First-principles data

Q: What does PBEsol give for a (11-20) film of ScAuIn (about 9 Å thick, with Ga for the outermost In)?
A: The average distance from each atom to its closest neighbor is 2.702 Å, the vertical height h between the lowest and highest atoms is 7.242 Å and the minimum distance d_min from a substitution site to any atom in the rest of the slab is 2.582 Å.

Task: estimate the r2SCAN result for the (110) surface of BaCa4Zn in P4/mmm (10.8 Å film).
Answer: average distance from each atom to its closest neighbor 3.511 Å, film thickness (nucleus to nucleus) 9.554 Å and shortest nearest-neighbor distance 3.069 Å

Task: estimate the r2SCAN result for the (001) surface of Hf2Pt3 in I4/mmm (21.8 Å film).
Answer: average distance from each atom to its closest neighbor 2.762 Å, film thickness (nucleus to nucleus) 20.44 Å and shortest nearest-neighbor distance 2.732 Å

Task: estimate the r2SCAN result for the (11-20) face of 3R-CaGe2 (5.9 Å thin film).
Answer: average distance from each atom to its closest neighbor 2.642 Å, film thickness (nucleus to nucleus) 3.926 Å and shortest nearest-neighbor distance 2.445 Å

Task: estimate the r2SCAN result for the (100) face of Ag5Cu2 in C2/m (9.5 Å thin film).
Answer: average distance from each atom to its closest neighbor 2.647 Å, film thickness (nucleus to nucleus) 8.861 Å and shortest nearest-neighbor distance 2.574 Å

Task: estimate the r2SCAN result for the (100) surface of Sn4PSe3 in I4/mmm (11.6 Å film).
Answer: average distance from each atom to its closest neighbor 2.726 Å, film thickness (nucleus to nucleus) 8.851 Å and shortest nearest-neighbor distance 2.605 Å

Q: What does PBEsol give for the (100) surface of DyFe4Si2 in P42/mnm (7.0 Å film)?
A: The average distance from each atom to its closest neighbor is 2.351 Å, the film thickness (nucleus to nucleus) is 6.701 Å and the shortest nearest-neighbor distance is 2.231 Å.

Q: What does r2SCAN give for the (100) surface of TiNb2Ge2 in P4/mbm (6.7 Å film)?
A: The average distance from each atom to its closest neighbor is 2.620 Å, the film thickness (nucleus to nucleus) is 5.450 Å and the shortest nearest-neighbor distance is 2.606 Å.

Task: estimate the r2SCAN result for the (100) surface of HfZrMo in I4mm (5.0 Å film).
Answer: average distance from each atom to its closest neighbor 2.692 Å, film thickness (nucleus to nucleus) 3.223 Å and shortest nearest-neighbor distance 2.386 Å

Task: estimate the r2SCAN result for the (010) face of HfNbNiSi2 in C2/m (3.8 Å thin film).
Answer: average distance from each atom to its closest neighbor 2.435 Å, film thickness (nucleus to nucleus) 2.443 Å and shortest nearest-neighbor distance 2.319 Å

Q: What does PBEsol give for a (101) slab of Ta3WRu2 (film thickness ~9 Å, {310}-oriented with respect to the parent cubic axes, Cu in place of the outermost Ru)?
A: The average distance from each atom to its closest neighbor is 2.662 Å, the vertical height h between the lowest and highest atoms is 7.858 Å and the minimum distance d_min from a substitution site to any atom in the rest of the slab is 2.628 Å.

Q: What does r2SCAN give for the (001) face of Nb5C2 in C2/c (13.6 Å thin film)?
A: The average distance from each atom to its closest neighbor is 2.163 Å, the film thickness (nucleus to nucleus) is 12.04 Å and the shortest nearest-neighbor distance is 2.102 Å.

Task: estimate the r2SCAN result for the (11-20) face of LaGa2Ge2 in P-3m1 (4.4 Å thin film).
Answer: average distance from each atom to its closest neighbor 2.618 Å, film thickness (nucleus to nucleus) 2.510 Å and shortest nearest-neighbor distance 2.501 Å

Q: What does r2SCAN give for the (10-11) face of W7Co6 in R-3m (4.1 Å thin film)?
A: The average distance from each atom to its closest neighbor is 2.397 Å, the film thickness (nucleus to nucleus) is 3.238 Å and the shortest nearest-neighbor distance is 2.316 Å.

Q: What does HSE06 give for the (11-20) face of Cs4HgP2 in R-3m (6.1 Å thin film)?
A: The average distance from each atom to its closest neighbor is 3.018 Å, the film thickness (nucleus to nucleus) is 4.066 Å and the shortest nearest-neighbor distance is 2.397 Å.

Q: What does PBEsol give for the (100) face of BaRu2BP in I4mm (6.0 Å thin film)?
A: The average distance from each atom to its closest neighbor is 2.358 Å, the film thickness (nucleus to nucleus) is 4.396 Å and the shortest nearest-neighbor distance is 2.024 Å.